According to HSE06 hybrid DFT, P substituting for S (next to 3 Ba and 3 Pb) in BaPb2S3 in P-3m1 (3.7% P) has a calculated largest gap near E_F of 1.601 eV and a calculated HOMO-LUMO gap of 0.000 eV.

At the DFT-LDA level, a neutral In vacancy (next to 4 Sb) in In2Al2AsSb3 in Pm (32-atom cell, from the pure elements) (remark: doubtful: it includes the strain energy of another functional's geometry) shows a defect formation enthalpy ΔH_f of 2.33 eV.

At the vdW-DF2 level, Y₉Al₃S₂O in P3̄m1 shows a calculated band gap E_g of 0.00 eV.

At the HSE06 hybrid DFT level, the Nb_Ta defect (site 3 of 3) in Ta₅Ru₃ in P4/mmm (1 in 20) (remark: doubtful: the cells may differ in a second way, such as a distortion that only some of them made, so their differences needn't come from the stated change) shows an energy of substitution of -0.02 eV.

According to HSE06 hybrid DFT, the (100) surface of RbLiCl2 in Cmcm (6.1 Å film) has a calculated smallest direct gap of 5.600 eV.

According to r²SCAN+SOC, the neutral V_Ti defect in La₅Ti₂O₁₂ in C2/m (38-atom cell, from the pure elements) (remark: doubtful: it includes the strain energy of another functional's geometry) has a defect formation enthalpy ΔH_f of 16.60 eV.

At the r2SCAN meta-GGA level, Ge substituting for As (6-fold site) in WAs2 in C2/m (1 in 24) shows an energy of substitution of -0.08 eV.

At the DFT-LDA level, the neutral Oᵢ defect in TaMoCN in P3̄m1 (32-atom cell, from the pure elements) (remark: doubtful: it includes the strain energy of another functional's geometry) shows a defect formation enthalpy ΔH_f of -0.20 eV.

According to r²SCAN+SOC, the (11-20) surface of MgBeZn2Te4 in P3m1 (4.2 Å film) (remark: doubtful: it includes the strain energy of another functional's geometry) has a surface energy σ of 0.23 J m⁻².

According to r²SCAN+rVV10, a neutral Ga vacancy in Mg2Ga2S5 in P-3m1 (36-atom cell, from the pure elements) (remark: doubtful: it includes the strain energy of another functional's geometry) has a defect formation enthalpy ΔH_f of 5.24 eV.

According to r2SCAN meta-GGA, the Ge_Al defect (site 2 of 2) in Zn₃Al₂Sn₃N₈ in P4̄ (1 in 4) has an a of 4.679 Å, a lattice parameter c of 9.343 Å, a mean distance between the dopant and its 4 nearest neighbours of 1.889 Å and a relative variation of the volume per atom of 0.895 %.

At the PET-OMAD-S (machine-learned potential) level, the S_Te defect in CuAlSeTe in Cc (1 in 10) shows an energy of substitution of -0.93 eV.

At the mBEEF level, Fe₂Pt₃Al in Cmmm shows a density of states within about 0.4 eV of the Fermi energy of 0.550 states/eV per atom, a spin polarisation of the electronic states near the Fermi level of -56.05 % and a max. atomic spin moment m_s of 3.239 μ_B.

According to HSE06@PBE, a (010) slab of Ga₂AlPAs₂ in Imm2 (5.9 Å film) has a calculated band gap E_g of 0.94 eV.

At the rVV10 level, a 2D form of ZrBrCl in P2₁/m (1 layer) shows an electron affinity of 4.13 eV.

At the r2SCAN meta-GGA level, a (100) slab of Ca₃Ir₂B in C2/c (9.0 Å film) shows an average nearest-neighbor distance of 2.286 Å, a geometric slab thickness excluding atomic radii of 7.695 Å and a min. internuclear distance of 1.893 Å.

According to SCAN+rVV10, the Ni_Al defect (site 1 of 2) in D022 niobium trialuminide in I4/mmm (1 in 27) has a density of states within about 0.4 eV of the Fermi energy of 0.344 states/eV per atom.

At the r2SCAN meta-GGA level, the neutral V_O defect (next to 2 Ir and 1 Ru) in RuIrO₄ in Cmmm (24-atom cell, from the pure elements) shows a defect formation enthalpy ΔH_f of 3.81 eV.

At the HSE06 hybrid DFT level, a (100) slab of CaPd₄In₂ in I4/mcm (7.9 Å film) shows an E_vac − E_F of 4.23 eV.

At the optB88-vdW level, a 2D form of Ti₂VSe₆ in C2/m (1 layer) shows a total magnetic moment per atom of 0.14 μB/atom.

According to vdW-DF3-opt2, a (001)-oriented slab of Ni₈Ga₂Sb (about 11 Å thick (on the ordered crystal's own axes), with Pt for the outermost Ni) has an E_vac − E_F of 5.16 eV.

At the vdW-DF3-opt2 level, Ba₃Sr₄ in I4/mmm shows a density of states within about 0.4 eV of the Fermi energy of 1.471 states/eV per atom.

At the r2SCAN meta-GGA level, the (10-10) surface of Li2NbF6 in P-31m (17.1 Å film) (remark: doubtful: a missing or small moment may come from starting with too little spin, or none) shows an E_vac − E_F of 2.80 eV.

According to r2SCAN meta-GGA, Y₃Sb₂Se in P3̄m1 has a heat of formation of -1.63 eV atom⁻¹.